Computed values

crystal & space group & case & method & remark & result & measured \\
\hline
cubic Ca$_{2}$O$_{6}$SnZr & Fm-3m, No. 225 & at p = 10 GPa & rigid-ion Morse (force field) & - & lowest optical phonon at the zone centre (negative if imaginary) -241.3 cm⁻¹ & - \\
rhombohedral CdPbSe$_{2}$ & R-3m, No. 166 & - & DFT-LDA & - & calculated band gap 0.23 eV & - \\
trigonal AlInSb$_{2}$ & P3m1, No. 156 & - & DFT (PBEsol) & - & volume 31.8 Å³/atom & - \\
cubic Ag$_{2}$InMg & Fm-3m, No. 225 & -1.5% uniaxial deformation along [111] & PET-MAD-S 1.6 (machine-learned potential) & - & energy relative to the unstrained cell 1.706 meV/atom; uniaxial stress, positive in tension -1.972 GPa & - \\
monoclinic LiSb$_{3}$Se$_{8}$ & P2$_{1}$/c, No. 14 & at p = 3 GPa & DFT (PBEsol) & - & density of states within about 0.4 eV of the Fermi level 0.312 states/eV per atom & - \\
NbHfO4 & P-4m2, no. 115 & - & r2SCAN meta-GGA & - & energy of formation -3.16 eV/atom & - \\
cubic lead titanate & - & - & TPSS & - & calculated smallest direct gap 1.645 eV & - \\
VCr3N4 & Pmmm & - & PET-OMat-S (machine-learned potential) & not the ground state & shear modulus (Hill average) 109.7 GPa; Young's modulus (Hill average) 290.9 GPa; Poisson's ratio (Hill average) 0.326; longitudinal speed of sound in a polycrystal 8.256 km/s; transverse speed of sound in a polycrystal 4.195 km/s; elastic Debye temperature 679.1 K & - \\
Ga3PSb2 & I-4m2 & on the lattice of In3PSb2 & HSE06 hybrid DFT & - & calculated band gap 0.00 eV & - \\
cubic BaHfO$_{6}$SrTi & F-43m, No. 216 & - & DFT (PBE) & - & static permittivity 137.1 & - \\
cubic Cl$_{6}$Cs$_{2}$GaLi & Fm-3m, No. 225 & - & DFT (PBEsol) & - & energy of formation -1.71 eV/atom & - \\
CrS2 & Fd-3m & no spin & DFT (PBEsol) & - & lattice constant a 8.917 Å; density 4.352 g/cm³; mean distance to the nearest neighbour 2.284 Å & - \\
wurtzite lithium chloride & - & +3% shear, axes [0001] and [11-20] & DFT-LDA & - & energy relative to the unstrained cell 0.528 meV/atom; shear stress 0.290 GPa & - \\
orthorhombic Si$_{2}$TaZr & Pmmm, No. 47 & - & r2SCAN meta-GGA & - & density of states within about 0.2 eV of the Fermi level 0.487 states/eV per atom & - \\
trigonal Hg$_{2}$Pb$_{3}$Te$_{6}$Zn & P3m1, No. 156 & - & PET-MAD-S 1.6 (machine-learned potential) & without LO-TO splitting & top optical phonon 155 cm-1 & - \\
Pt4GeSi3 & Pm & -3.6% biaxial strain in the (100) plane & DFT (PBEsol) & - & calculated band gap 0.00 eV & - \\
Ga4Al2P3Sb3 & Pmm2 & - & DFT-LDA & - & volume 23.7 Å³/atom & - \\
trigonal Pb$_{2}$SSe & P3m1, No. 156 & - & DFT (PBEsol) & - & density 6.558 g/cm³; mean distance to the nearest neighbour 2.909 Å; lattice constant a 5.037 Å; lattice constant c 6.054 Å; mean distance from the Pb site to its 4 nearest neighbours 2.921 Å & - \\
orthorhombic Al$_{2}$CuNi & Cmmm, No. 65 & - & DFT-LDA & without LO-TO splitting & top optical phonon 408 cm-1 & - \\
rhombohedral Cd$_{2}$SeTe & R3m, No. 160 & - & DFT (PBEsol) & - & shear modulus (Hill average) 14.54 GPa; Young's modulus (Hill average) 39.45 GPa; energy relative to the P-4m2 structure 3.80 meV/atom & - \\
monoclinic bismuth antimonide (BiSb) & P2$_{1}$/m, No. 11 & - & MACE-MPA-0 (machine-learned potential) & - & energy of formation 0.01 eV/atom & - \\
orthorhombic Pb$_{2}$Se$_{2}$SnTe & Immm, No. 71 & - & MACE-MPA-0 (machine-learned potential) & - & energy of formation -0.47 eV/atom & - \\
orthorhombic S$_{8}$TaW$_{3}$ & Pmm2, No. 25 & +2% (010) biaxial strain & DFT-LDA & - & density of states within about 0.4 eV of the Fermi level 0.209 states/eV per atom & - \\
24R-SiC & R3m & -3% biaxial strain in the (0001) plane & DFT (PBEsol) & - & lattice constant a 2.989 Å; lattice constant c 60.85 Å; density 3.395 g/cm³; mean distance to the nearest neighbour 1.846 Å; shortest distance from C to its first shell of neighbours 1.845 Å; longest distance from C to its first shell of neighbours 1.884 Å & unstrained SiC (27R, R3m): a = 3.08, c = 68 Å; unstrained SiC (6H, P63mc): density 3.211 g/cm³ (293 K) \\